DFT results

- amorphous In-Zn oxide (In:Zn = 1:5), Zn atom (bonded to 4 O at 1.91 to 2.05 Å), defect-free, quenched sample 5: r2SCAN with semicore states (remark: such values missed their lab check; a learned potential made the glass) zinc-67 quadrupolar coupling C_Q 29.2 MHz
- gallium zinc oxide (amorphous, 1 Ga per 5 Zn), Zn atom (bonded to 4 O; 2.57 Å from the defect) at interstitial H (charge -1; as a hydroxyl; nearest metals Zn at 2.3 Å, Zn at 2.3 Å, Zn at 2.4 Å, Zn at 2.6 Å and Zn at 2.9 Å): LAK on r2SCAN geometries (remark: such values missed their lab check; a learned potential made the glass; it may ionize in a larger cell; metals trap two of the electrons, and in HSE06 such forms are almost never as stable as charge +1; includes a lasting rearrangement of the glass) zinc-67 quadrupolar coupling C_Q 11.6 MHz
- indium zinc oxide (amorphous, 1 In per 2 Zn), Zn atom (neighbours O at 1.94, 1.97 and 1.98 Å; H at 1.66 Å; nearest metal Zn at 2.86 Å; 1.66 Å from the defect) at an O vacancy holding one H (charge -1; as H on metal; the missing O was bonded to 2 In and 2 Zn; nearest metals Zn at 1.9 Å, In at 2.1 Å, Zn at 2.4 Å, In at 2.5 Å and Zn at 2.9 Å): HSE06 on r2SCAN geometries (remark: such values missed their lab check; a learned potential made the glass; it may ionize in a larger cell; metals trap two of the electrons, and in HSE06 such forms are almost never as stable as charge +1; includes a lasting rearrangement of the glass) zinc-67 quadrupolar coupling C_Q -12.5 MHz, η (EFG) 0.70